[HSE06-D3(BJ)//r2SCAN+rVV10 with a ωB97M-V cluster correction] OH-terminated SiO2(101) (α-cristobalite, single silanols, 4.9 OH nm⁻²), etch step (*O)3Si(NH2) + HF(g) + H2O(g) → (*O)2SiF(NH2) + *OH + H2O(g) (HF breaking the Si-O back bond, with H2O as the proton's relay), cell area 1.63 nm² (remark: r2SCAN+rVV10 missed its lab check on barriers; a proton is already shared or passed in the adsorbed state; other bonds change too): activation barrier (from the adsorbed state) = 1.34 eV